First-principles data

[HISS] monoclinic HfO₂ (P2₁/c, #14), lutetium-lutetium pair (Lu_Hf–Lu_Hf), spin magnetic moments of 1 and 0 μB in charge states +1 and 0, respectively: mass-weighted lattice relaxation ΔQ between the +1 and 0 charge states = 3.73 amu^½ Å, largest atom displacement on changing charge state, +1/0 = 0.19 Å
[rev-vdW-DF2 + harmonic transition-state theory] B diffusion into the Si-terminated (112) surface of tetragonal WSi₂, 1.2 B nm⁻², initial state: lowest-energy site ≤ 2.15 Å deep, final state: lowest-energy site 2.15–4.3 Å deep (remark: not checked against measurements; a lower route may have been missed; the saddle leads to a state with a displaced host atom): log10 of the rate coefficient in 1/s at 200 °C = -0.2, log10 of the rate coefficient in 1/s at 300 °C = 2.1, log10 of the rate coefficient in 1/s at 400 °C = 3.7
[r²SCAN on HSE06 geometries] c-BN, vacancy-sulfur pair (Va_N–S_N), charge state +1, total spin 1/2, point group approx. Cs (remark: a lower, rearranged state exists): total net spin on boron atoms = 0.83 electrons, total net spin on nitrogen atoms = 0.16 electrons, total net spin on sulfur atoms = 0.01 electrons
[HSE06 on r²SCAN geometries] AlSb (F-43m), Be on Al's site at the Al core of the 30° Shockley partial, Burgers vector 1/6⟨112⟩, line along ⟨110⟩, glide plane (111), core structure: glide set, with its core atoms paired along the line, one defect per 17.5 Å of line (remark: not checked against measurements; includes the potential of a charged line, which depends on the cell): Fermi level above the bulk VBM at which the defect at the core changes between charge states +1 and -1 = 0.79 eV
[collision-limit rate theory on PW6B95-D3(BJ)//ωB97X-D3(BJ)] gas-phase ligand exchange Cu(P(CH3)3)Cp + AlCl3 → Cu(P(CH3)3)Cl + AlCpCl2 (remark: not checked against measurements; no saddle was found, and the real rate may be far lower; the pair may be trapped as a complex): log10 of the upper-bound bimolecular rate constant in cm³/(molecule·s) at 100 °C (high-pressure limit) = -9.6, log10 of the upper-bound bimolecular rate constant in cm³/(molecule·s) at 200 °C (high-pressure limit) = -9.6, log10 of the upper-bound bimolecular rate constant in cm³/(molecule·s) at 300 °C (high-pressure limit) = -9.6, log10 of the upper-bound bimolecular rate constant in cm³/(molecule·s) at 400 °C (high-pressure limit) = -9.5
[ωB97M-V/C-PCM//B3LYP-D4] process Br₂ + Al(OH)₂(AsH₂)(H₂O) → AsH₂Br + AlBr(OH)₂(H₂O) in the aqueous phase, non-ionized species at 1 mol·L⁻¹ in pure water, solvent not modeled explicitly (remark: checked against only a few measurements): ΔG of reaction (25 °C) = -254.0 kJ/mol
[r²SCAN+rVV10] MgZnSe₂ (P-4m2, #115), tantalum-on-zinc substitution (Ta_Zn), atomically ordered alloy (remark: the spin is unsure): on-site magnetic moment of Ta in the +1 charge state, integrated over the PAW sphere = 1.32 μB, on-site magnetic moment of Ta in the 0 charge state, integrated over the PAW sphere = 1.72 μB, on-site magnetic moment of Ta in the -1 charge state, integrated over the PAW sphere = 1.27 μB
[r2SCAN meta-GGA] hexagonal GaN, boron-arsenic pair (B_Ga–As_N), charge +2, C1 symmetry, local vibrational mode: the 4th highest of 8, mostly of atoms other than the defect's B, in a phonon gap: normalized kinetic energy distribution (KED) weight in the mode for a neighboring N atom 1.55 Å away from the defect's B = 0.40, normalized kinetic energy distribution (KED) weight in the mode for a neighboring N atom 1.53 Å away from the defect's B = 0.29, normalized kinetic energy distribution (KED) weight in the mode for a neighboring N atom 1.54 Å away from the defect's B = 0.19, fractional contribution of the defect's boron atom to the kinetic energy of the mode = 0.02
[r2SCAN meta-GGA] Re (P6₃/mmc, #194), freestanding 2.95-nm-thick (10-11)-oriented thin film, thickness 28 atomic layers, two Re-terminated surfaces, each cut 0.35 Å above the underlying layer, T = 300 K, I ∥ [11-2-3] (remark: not checked against measurements): ballistic conductance per unit width = 26.0 G₀/nm, ballistic electrical conductance divided by cross-section area = 0.684 ×10¹⁵ S/m², area-normalized ballistic conductance relative to bulk = 0.490, ratio of electrical conductivity to that of the bulk for a common constant relaxation time = 0.263
[r2SCAN meta-GGA] amorphous phase of In-Ga-Zn-O with 3:1:1 cation stoichiometry, Ga atom (bonded to 4 O; 2.87 Å from the defect) at interstitial H (charge -1; as H on metal; nearest metals In at 1.7 Å, Ga at 2.4 Å, Ga at 2.9 Å, In at 2.9 Å and In at 3.2 Å) (remark: such values missed their lab check; a learned potential made the glass; usually not the lowest form at this charge): nuclear quadrupole coupling constant C_Q of ⁷¹Ga = -12.2 MHz, quadrupolar asymmetry parameter ηQ = 0.52
[r²SCAN+rVV10] F-covered anatase TiO₂(101) surface with 5.2 nm⁻² terminal and 5.2 nm⁻² bridging F, C atom (bonded to H and 2 O) of intact adsorbed HCOOH, adsorbed at an areal density of 0.86/nm²: interatomic distance between bonded C and H atoms = 1.09 Å, shortest C-O bond distance = 1.23 Å, distance from C to its farthest bonded O neighbor = 1.30 Å, vertical distance above the highest heavy atom of the adsorbate-free surface = 0.9 Å
[RPBE//rev-vdW-DF2] elementary step CHC(C)O* → CCO* + CH* on RuAl(110) with mixed Al/Ru termination (remark: not checked against measurements): reaction energy at infinite separation of the adsorbed species = -0.87 eV
[r²SCAN on r²SCAN+rVV10 geometries] β-Si₃N₄(10-10) surface with 4.5 NH₂ and 4.5 NH groups per nm², surface Si atom (bonded to 3 N, and to O of the adsorbate; 1.8 Å below the adsorbate-free surface's top heavy atom) beside reacted O3 (split into H2NO (with NH2 from the slab, with no bond to the surface) and O2 (on Si)), adsorbed at an areal density of 0.76/nm² (remark: other products may be lower): atoms-in-molecules (AIM) charge on Si in the ground state = 3.10 e, Bader charge of Si with the core hole (hole charge included) = 3.11 e
[r²SCAN+rVV10//rev-vdW-DF2] HCOOH* → CHOH* + O* on Ir(111) precovered with 7.8 CO/nm², A = 1.03 nm² (remark: not checked against measurements; the layer rearranges into a higher form than its reference, and a lower one may exist): reaction energy at infinite separation of the adsorbed species = 0.71 eV
[r²SCAN on r²SCAN+rVV10 geometries] pristine copper (100) substrate, surface Cu atom (bonded to H and 8 Cu, and to Ge of the adsorbate; 0.1 Å above the adsorbate-free surface's top heavy atom; one of 3 alike) beside reacted GeH4 (split into GeH3 (on Cu) and H (on Cu)), adsorbed at an areal density of 0.99/nm² (remark: other products may be lower): atoms-in-molecules (AIM) charge on Cu in the ground state = 0.08 e, Bader charge of Cu with the core hole (hole charge included) = 0.57 e, CLS_max − CLS_min for Cu 2p3/2 over like atoms (initial state) = 0.10 eV
[r²SCAN on r²SCAN+rVV10 geometries] amorphous Ta₂O₅ with a surface OH density of 4.7 nm⁻², O atom (in C6H19N3OTa; bonded to H and Ta; accepting an H bond from O, donating an H bond to O) of the adsorbed product of the step O-Ta(NMe2)4* + H2O → O-Ta(NMe2)3(OH)* + HNMe2 (earlier: Ta(NMe2)5 binds at O-H and loses NMe2 as HNMe2), adsorbed at an areal density of 0.79/nm² (remark: one small patch, and a learned potential made the glass; the surface is metastable, as it has a lower form; the product may have lower forms): atoms-in-molecules (AIM) charge on O in the ground state = -1.27 e, Bader charge of O with the core hole (hole charge included) = -0.79 e, ΔN_Bader of the adsorbate (core-hole state minus ground state, overestimates charge transfer) = 0.17